Simulation summary

BHOC(CH3)(CHC(CH3)(O)) adsorbed on Cu(111) by optB88-vdW//rev-vdW-DF2 (remark: the same calculation in rev-vdW-DF2 missed its lab check; some starts fell apart, so it may be short-lived) => E_form using BH₃, H₂O, CH₄ and H₂ gases as references 3.79 eV
gaseous PdO⁺, quartet, cation of: palladium monoxide by ωB97X-D3(BJ) => Pd–O distance 1.779 Å